DFT results

| formula | symmetry | system | functional | result | experiment |
|---|---|---|---|---|---|
| rhombohedral Sc2N | R-3m | (10-14) face | r2SCAN | vacuum work function 2.69 eV | - |
| monoclinic Hf3TiGe7TcF32 | Cm | (100) face | r²SCAN+rVV10 | surface energy 0.23 J/m2 | - |
| Heusler GaTaRu2 | Fm-3m | - | r²SCAN+rVV10 | ρ 13.03 g cm⁻³; energy relative to competing phases -170 meV per atom; cohesive energy 6.85 eV per atom | - |
| cubic Ti6ScNaN8 | Fm-3m | - | r2SCAN | ΔHf -1.72 eV per atom | - |
| orthorhombic KZnN2H4F | Cmcm | - | HSE06 | atomic volume 13.6 Å^3/atom | - |
| cubic Al2Y3Ca3 | Im-3m | (411) face | r2SCAN | surface energy 0.87 J/m2 | - |
| tetragonal Al3AuLa | I4mm | (110) face | r2SCAN | surface energy 1.35 J/m2 | - |
| monoclinic Pt2Co3Fe | P2/c | - | r2SCAN | highest magnetic moment on any atom 3.13 μ_B; saturation magnetic polarisation Js 1.47 T; modulus of the electron spin polarization P(EF) 63 %; magnetic energy difference ΔE = E_other − EFM (lowest-energy other order) 73 meV per magnetic atom | - |
| triclinic Al4Zn7Cu6Se16 | P1 | (010) face | r2SCAN | surface energy 0.45 J/m2 | - |
| monoclinic CuNi12O16H10F4 | C2/m | - | r²SCAN+U | ΔHf -1.31 eV per atom | - |
| triclinic Ir2RuPdTe8 | P-1 | (10-1) face | learned potential, on a structure that it relaxed and DFT didn't | E_ads of CO (MLIP energy and geometry, no DFT relaxation) -1.84 eV | - |
| rhombohedral Zn4Li13N7 | R3m | - | HSE06 | calculated Eg (direct) 1.37 eV | - |
| rhombohedral GaRh4NbMg4 | R-3m | - | r2SCAN | ρ 7.21 g cm⁻³; energy relative to competing phases 107 meV per atom; cohesive energy 4.26 eV per atom; DOS at EF 0.64 per eV per atom | - |
| monoclinic ZnCu2SiSe2S2 | C2 | (100) face, slab: large | the study of adsorption in HSE06 (starting from r²SCAN's structures) | adsorption energy E_ads of CO calculated with the HSE06 hybrid functional -0.57 eV | - |
| triclinic Ir15MnLa16O48 | P-1 | - | r2SCAN | ρ 9.69 g cm⁻³; energy relative to competing phases 75 meV per atom; cohesive energy 6.15 eV per atom | - |
| Tl2RuO6 | P42/mnm | - | r2SCAN | atomic volume 13.2 Å^3/atom | - |
| monoclinic ordered Mg2.5Zn10.5GaSe14 | Cm | - | r²SCANh | atomic volume 23.5 Å^3/atom | - |
| orthorhombic ordered Mg0.2Zn0.8S | Imm2 | - | HSE06 | calculated bandgap 3.31 eV | - |
| lambda-tantalum pentoxide | - | - | HSE06 | calculated bandgap 3.75 eV | Ta2O5 (phase not stated): band gap 4.0 eV |
| Ra2Hf6N9 | P21/c | - | r2SCAN | ρ 10.50 g cm⁻³; energy relative to competing phases -8 meV per atom; cohesive energy 6.65 eV per atom; DOS at EF 0.23 per eV per atom | - |
| orthorhombic GaCaB3O7 | Cmme | - | HSE06 | calculated Eg (direct) 6.97 eV; ρ 4.03 g cm⁻³; energy relative to competing phases 13 meV per atom | - |
| Cu6HfWTe4Se4 | F-43m | - | r2SCAN | ΔHf -0.41 eV per atom | - |
| trigonal Zr9C4O2 | P-3c1 | - | r2SCAN | bulk modulus K 181 GPa | - |
| orthorhombic MnWB | Pnma | - | r2SCAN | ρ 12.99 g cm⁻³; energy relative to competing phases 4 meV per atom; cohesive energy 6.15 eV per atom; DOS at EF 0.30 per eV per atom | - |